DFT results

compound  case  theory  remark  dissociation energy at 0 K [eV]
gas-phase dissociation IrCp(CO)(NMe3)⁻ (in loosely held pieces) → IrCp(CO)⁻ + NMe3  -  ωB97M-V//ωB97X-D3(BJ)  not checked against measurements  0.31
the gas-phase dissociation FeCp(SiH3)(CO)2⁻ → Fe(SiH3)(CO)2 + Cp⁻  -  ωB97M-V//ωB97X-D3(BJ)  not checked against measurements; the double hybrid and the other functionals disagree; a ground state's spin is unsure  2.90
AlCl(OH)2⁺ → AlCl(OH)⁺ + OH (gas phase)  -  ωB97M-V//ωB97X-D3(BJ)  not checked against measurements  1.86
gas-phase dissociation BuPO3H2⁻ → CH3CH2CH2CH2PO2OH + H⁻  parent molecule: butylphosphonic acid  ωB97M-V//ωB97X-D3(BJ)  not checked against measurements; more diffuse functions might bind the anion more; the ion is at best metastable  3.69
gas-phase dissociation SnMe2F⁻ → SnMe2 + F⁻  -  ωB97M-V//ωB97X-D3(BJ)  not checked against measurements  2.81
gas-phase dissociation InH2(OiPr)⁻ → InH2⁻ + OiPr  -  ωB97M-V//ωB97X-D3(BJ)  not checked against measurements  2.74
the gas-phase dissociation BaCl⁺ → Ba + Cl⁺  -  ωB97M-V//ωB97X-D3(BJ)  not checked against measurements  12.66
gas-phase dissociation YCl2(OEt)⁺ → YCl(OEt) + Cl⁺  -  ωB97M-V//ωB97X-D3(BJ)  not checked against measurements  8.83